Simulation summary

1. SrCa2Si [P4/mmm]: PBEsol lowest zone-center optical phonon frequency (negative if imaginary) 59.39 cm⁻¹
2. Au2YSi2 [I4/mmm], fixed YCu2Si2 cell: r²SCAN lowest zone-center optical phonon frequency (negative if imaginary) 78.65 cm⁻¹
3. Rh4Ti [I4/mmm], fixed CrRh4 cell: HSE06 lowest zone-center optical phonon frequency (negative if imaginary) 67.66 cm⁻¹
4. ordered BaHf0.75Zr0.25O3 [P4/mmm]: r²SCAN lowest zone-center optical phonon frequency (negative if imaginary) 56.98 cm⁻¹, average high-frequency dielectric constant 4.370, orientationally averaged refractive index in the long-wavelength limit 2.090, optical anisotropy Δn (n_e − n_o) 0.001
5. Cu3Sc2Mg2 [R-3m]: PET-MAD-S 1.6 (machine-learned potential) lowest zone-center optical phonon frequency (negative if imaginary) 86.64 cm⁻¹
6. ordered Sc0.25Al0.75N [Amm2], at 5 GPa: r²SCAN lowest zone-center optical phonon frequency (negative if imaginary) 176.4 cm⁻¹, Tr(κ_L)/3 at 300 K 92.04 W/m·K, average κ_L at 300 K (isotopically pure) 92.11 W/m·K
7. InZn3AgS5 [P1], at 3 GPa: r²SCAN lowest zone-center optical phonon frequency (negative if imaginary) 41.87 cm⁻¹, average high-frequency dielectric constant 5.801, orientationally averaged refractive index in the long-wavelength limit 2.409 [lab value: InZn3AgS5 (phase not stated) at ambient pressure: refractive index = 2.31 (at 1064 nm, in the basal plane, 298 K)]
8. NiSiP [F-43m]: PBEsol lowest zone-center optical phonon frequency (negative if imaginary) 231.6 cm⁻¹